## tetragonal U2Pd2In [P4/mbm]
r2SCAN results
net magnetization: 0.00 Bohr magnetons per atom